DFT results

crystal & symmetry & case & functional & remark & ΔE_f [eV atom⁻¹] & experimental value \\
\hline
CoRuSi₂ & P2₁, no. 4 & - & PBEsol & - & -0.67 & - \\
LuYB₄C₄ & P4/m, no. 83 & - & LDA & - & -0.49 & - \\
Sn₃HfO₈ & P2/m, no. 10 & - & PBEsol & - & -2.24 & - \\
Au₄CaSrO₈ & I4̄, no. 82 & - & MACE-MPA-0 (machine-learned potential) & - & -1.20 & - \\
NaLaAg2Zn2 & Cm & - & PBEsol & - & -0.14 & - \\
TiO₂-II & - & - & PBE & doubtful: it includes the strain energy of another functional's geometry & -3.01 & TiO2 (phase not stated): formation enthalpy = -3.264 eV/atom (298 K) \\
TiHfSi₄ & F222, no. 22 & - & r2SCAN & doubtful: it includes the strain energy of another functional's geometry & -0.48 & - \\
ZrHf₂S₄Se₂ & C2/m, no. 12 & - & PET-OMAD-S+D3(BJ) (machine-learned potential) & - & -1.58 & - \\
MoP & P6₃/mmc, no. 194 & - & PBEsol & - & -0.74 & - \\
Si₂GeP₄ & P2₁/m, no. 11 & - & optB86b-vdW & doubtful: it includes the strain energy of another functional's geometry & 0.16 & - \\
SiGe & Imm2, no. 44 & - & PET-OMat-S (machine-learned potential) & - & 0.02 & - \\
NbTa₃Al₄Te₁₆ & - & 2D form & PET-MAD-S 1.6 (machine-learned potential) & - & -0.37 & - \\
Ti₂HfN₃ & P2/m, no. 10 & - & PBE & - & -1.67 & - \\
Sn3Si7C2 & Cm & - & PBEsol & - & 0.31 & - \\
HgZnS2 & P2 & - & PBEsol & - & -0.36 & - \\
WGeSi & I4mm, no. 107 & - & PBE & doubtful: it includes the strain energy of another functional's geometry & -0.09 & - \\
PtPd₅Ge₃ & Amm2, no. 38 & - & PBE & - & -0.51 & - \\
α-GeSe & Pnma & - & r2SCAN & doubtful: it includes the strain energy of another functional's geometry & -0.19 & formation enthalpy = -50.3 kJ/mol (298.15 K, fluorine combustion calorimetry) \\
GaInSSe & P3̄m1, no. 164 & 2D form, 1 layer & PBE+D3(BJ) & - & -0.50 & - \\
MnNiAlSi & F-43m & - & PBEsol & doubtful: it includes the strain energy of another functional's geometry & -0.45 & - \\
Al₈In₂P₅SbAs₄ & Cm, no. 8 & - & PBEsol & - & -0.39 & - \\
AlGa₄Sb₅ & Imm2, no. 44 & - & PBE & - & -0.17 & - \\
InTe & R3m & sheet, 1 layer & PBE+D3(BJ) & - & -0.19 & - \\
NiPtGeSi & P2₁/m, no. 11 & - & r2SCAN & doubtful: it includes the strain energy of another functional's geometry & -0.48 & - \\